Calculated properties

1. PtPdNi2 (I-4m2): PET-OMat-S (machine-learned potential) Hill-averaged shear modulus G$_H$ 65.82 GPa, Hill-averaged Young's modulus 177.4 GPa, single-crystal elastic constant C11 239.7 GPa, single-crystal elastic constant C12 178.6 GPa, single-crystal elastic constant C13 160.8 GPa, single-crystal elastic constant C33 270.7 GPa
2. diamond cubic silicon, external pressure of 1.5 GPa: r2SCAN+rVV10 Hill-averaged shear modulus G$_H$ 68.78 GPa, Hill-averaged Young's modulus 169.5 GPa, single-crystal elastic constant C11 175.4 GPa, single-crystal elastic constant C12 70.58 GPa, single-crystal elastic constant C44 82.49 GPa [observed: Si (Fd-3m) at ambient pressure: Young's modulus 165 GPa (bulk), C12 63.5 GPa (single crystal, fitted to measured unstressed surface wave velocities, acoustic microscopy SAW velocities), C44 79.57 GPa (single crystal, 298 K); Si (cubic, Fd-3m) at ambient pressure: C11 166 GPa (single crystal, 298 K); Si (diamond, Fd-3m) at ambient pressure: shear modulus 67 GPa (298 K, in the (111) plane)]
3. Zn2AsBr (R3m, No. 160): optB88-vdW (remark: doubtful) Hill-averaged shear modulus G$_H$ 9.58 GPa, Hill-averaged Young's modulus 26.45 GPa, single-crystal elastic constant C11 66.51 GPa, single-crystal elastic constant C12 52.11 GPa, single-crystal elastic constant C13 15.79 GPa, single-crystal elastic constant C33 50.15 GPa
4. TiSnS$_4$ (P3m1, #156): SevenNet-0+D3(BJ) (machine-learned potential) Hill-averaged shear modulus G$_H$ 17.08 GPa, Hill-averaged Young's modulus 44.56 GPa, single-crystal elastic constant C11 117.8 GPa, single-crystal elastic constant C12 42.72 GPa, single-crystal elastic constant C13 13.20 GPa, single-crystal elastic constant C33 36.34 GPa
5. BaLi$_2$ (P6/mmm, #191): PET-OMat-S (machine-learned potential) Hill-averaged shear modulus G$_H$ 4.59 GPa, Hill-averaged Young's modulus 11.86 GPa, single-crystal elastic constant C11 17.56 GPa, single-crystal elastic constant C12 7.22 GPa, single-crystal elastic constant C13 8.54 GPa, single-crystal elastic constant C33 8.63 GPa
6. B2 MgY, orthorhombic Pmma input geometry: PET-OMat-S (machine-learned potential) Hill-averaged shear modulus G$_H$ 21.94 GPa, Hill-averaged Young's modulus 55.60 GPa, ΔE relative to the CsCl-type structure 0.00 meV atom⁻¹, isotropic Poisson ratio (VRH) 0.267, aggregate compressional wave velocity V$_P$ 4.486 km s⁻¹, transverse elastic wave velocity in the polycrystal 2.528 km s⁻¹ [observed: shear modulus 26.8 GPa (Voigt average from measured stiffnesses)]
7. vacancy-ordered double perovskite Cs2SnCl6 (Fm-3m): DFT-PBE Hill-averaged shear modulus G$_H$ 4.49 GPa, Hill-averaged Young's modulus 11.49 GPa, single-crystal elastic constant C11 13.46 GPa, single-crystal elastic constant C12 6.27 GPa, single-crystal elastic constant C44 5.21 GPa
8. gold dioxide (I4$_1$/amd, #141): MACE-MPA-0 (machine-learned potential) Hill-averaged shear modulus G$_H$ 13.23 GPa, Hill-averaged Young's modulus 38.14 GPa, relative energy E$_{rel}$ (reference: Fd$\bar{3}$m structure) 47.12 meV atom⁻¹, isotropic Poisson ratio (VRH) 0.441, aggregate compressional wave velocity V$_P$ 3.794 km s⁻¹, transverse elastic wave velocity in the polycrystal 1.232 km s⁻¹
9. Pt$_2$Ni$_2$GeSi$_3$ (Pm, #6): PET-OMat-S (machine-learned potential) Hill-averaged shear modulus G$_H$ 64.33 GPa, Hill-averaged Young's modulus 170.2 GPa
10. Ta2NbMo2C5 (I4/mmm): PET-OMat-S (machine-learned potential) Hill-averaged shear modulus G$_H$ 168.2 GPa, Hill-averaged Young's modulus 426.4 GPa, single-crystal elastic constant C11 537.4 GPa, single-crystal elastic constant C12 240.8 GPa, single-crystal elastic constant C13 151.4 GPa, single-crystal elastic constant C33 589.5 GPa
11. Co$_2$NiAg (Pmm2, #25): EAM (force field) Hill-averaged shear modulus G$_H$ 41.66 GPa, Hill-averaged Young's modulus 113.9 GPa, isotropic Poisson ratio (VRH) 0.367, aggregate compressional wave velocity V$_P$ 4.642 km s⁻¹, transverse elastic wave velocity in the polycrystal 2.128 km s⁻¹, Θ$_D$ (elastic) 304.9 K
12. Au$_4$NI (I$\bar{4}$m2, #119): PET-MAD-S 1.6 (machine-learned potential) Hill-averaged shear modulus G$_H$ 19.02 GPa, Hill-averaged Young's modulus 53.32 GPa, single-crystal elastic constant C11 107.7 GPa, single-crystal elastic constant C12 70.14 GPa, single-crystal elastic constant C13 84.95 GPa, single-crystal elastic constant C33 138.3 GPa